Formula  Case  Functional  Height of Ir above the clean surface's top atoms [Å]  Displacement of Ir from the lattice site [Å]  Distance from Ir to the nearest Al [Å]  Distance from Ir to the nearest Ti [Å]  Bader charge of Ir [e]  Largest displacement of a host atom [Å]
Ir in place of one Al atom 2.7 Å below the Al-terminated γ-TiAl(110) surface  indices of the four-atom cell  rev-vdW-DF2  -2.79  0.05  2.71  2.79  -2.85  0.08